DFT results

| formula | space group | case | functional | result |
|---|---|---|---|---|
| trigonal HgIn2Se3 | P3m1, trigonal | - | r²SCAN+rVV10 | net magnetic moment μ 0.0 μB/atom |
| wurtzite-kesterite Cu2ZnSiS4 | - | neutral Cu vacancy | r²SCAN | vacancy-induced change in total magnetic moment 0.00 Bohr magnetons |
| orthorhombic Ca2AlVO5 | Ima2, orthorhombic | - | r²SCAN | net magnetic moment μ 0.0 μB/atom |
| (11-20)-oriented rhombohedral CdAl4As4S surface | R3m, rhombohedral | - | r²SCAN | VBM depth below vacuum 5.7 eV |